First-principles data

CeZn₃As₃ [Ama2, orthorhombic] was studied in DFT (r2SCAN), where its effective mass of electrons along the crystallographic b axis equals 0.48 m0, its electron m* (∥ c) equals 0.64 m0 and its effective mass of electrons along the crystallographic a axis equals 0.94 m0.

Within r2SCAN+rVV10, Ag₂SnTe₂ [Pm, monoclinic] is found to have an electron m* at 22° relative to [101̄] of 0.21 m0, an effective mass of electrons along the crystallographic b axis of 0.31 m0 and an electron m* at 9° relative to [101] of 0.34 m0.